Calculated properties

r2SCAN meta-GGA run on Hf6NiAlSb in P-6 finished: rigidity modulus = 80 GPa, E = 200 GPa
r2SCAN with HSE06 band edges run on film of Sb on ZnSe (001) (remark: this method failed a lab check: a barrier's change between two contacts on one III–V crystal; this method failed a lab check: a barrier's change between two nitrides or other such compounds on Si or Ge) finished: Schottky barrier height for electrons = 1.32 eV, Schottky barrier height for holes = 0.969 eV; vs expt.: Sb on ZnSe: Schottky barrier for electrons = 1.34 eV (300 K, n-type; average where reported values spread)
r2SCAN meta-GGA run on hexagonal Cr7C3 in P63mc finished: net magnetization = 0.06 Bohr magnetons per atom
r2SCAN+rVV10 with HSE06 band edges run on tetragonal AuI (001) on top of orthorhombic MgB4 (001) finished: VBO (AuI relative to MgB4) = -0.427 eV, CBO (AuI relative to MgB4) = 1.00 eV